Calculated properties

According to LDA on r2SCAN+rVV10 geometries, an unsupported slab model of β-Ga2O3(-201) built from 6 cation layers of the C2/m crystal (indexed with a = 12.2 Å, b = 3.0 Å, c = 5.8 Å, (2×1) slab, each surface with 1 adsorbed H2O per 45 Å²) (remark: not checked against measurements) has an energy relative to the bulk β (C2/m) phase and free H2O at 0 K of 119.9 meV per cation.